Calculated properties

[DD-PBE0 on HSE06 geometries] gallium mononitride (GaN), complex of interstitial H and interstitial N, charge +1, spin 1/2, about C1 symmetry, nucleus: Ga with 4 N at 1.89 to 1.99 Å, 2.73 Å from the atom with the most spin (remark: the isotropic part lacks core polarization): ⁶⁹Ga isotropic hyperfine coupling = 69.9 MHz, b(⁶⁹Ga) (axial hf term, A∥ = a + 2b) = 15.1 MHz
[r²SCAN on HSE06 geometries] indium gallium zinc oxide (InGaZnO4) (P2/m, #10), complex of a Hf-on-In substitution and a missing Zn atom, Ga and Zn ordered in rows, charge 0, spin 1/2, on the In site with 6 O at a mean 2.19 Å, about C1 symmetry, nucleus: Ga with 4 O at 1.84 to 1.88 Å, 2.42 Å from the atom with the most spin (remark: this charge is never the stable one; the isotropic part lacks core polarization; in a test radical the isotropic part was over 25% off the all-electron value): ⁶⁹Ga isotropic hyperfine coupling = -55.7 MHz, b(⁶⁹Ga) (axial hf term, A∥ = a + 2b) = 1.00 MHz
[HSE] β-gallium sesquioxide (C2/m, #12), N-on-O substitution, charge +2, spin 1/2, on the O site with 3 Ga at a mean 1.91 Å, about C1 symmetry, nucleus: Ga with 5 O at 1.90 to 2.00 Å, 2.98 Å from the atom with the most spin (remark: the isotropic part lacks core polarization): ⁶⁹Ga isotropic hyperfine coupling = -11.3 MHz, b(⁶⁹Ga) (axial hf term, A∥ = a + 2b) = 1.42 MHz
[PBEsol on HSE06 geometries] gallium monoarsenide (GaAs), missing Ga atom, charge -1, spin 1, about C3v symmetry, nucleus: Ga with 4 As at 2.45 to 2.46 Å, 4.86 Å from the atom with the most spin, mean of 3 alike (remark: probably depends on the cell's size; the isotropic part lacks core polarization): ⁶⁹Ga isotropic hyperfine coupling = -5.01 MHz, b(⁶⁹Ga) (axial hf term, A∥ = a + 2b) = -0.13 MHz
[PBEsol on HSE06 geometries] gallium monophosphide (GaP), O-on-P substitution, charge 0, spin 1/2, about C3v symmetry, nucleus: Ga with 3 P at 2.36 Å, with the most spin (remark: the isotropic part lacks core polarization): ⁶⁹Ga isotropic hyperfine coupling = 1204 MHz, b(⁶⁹Ga) (axial hf term, A∥ = a + 2b) = 64.6 MHz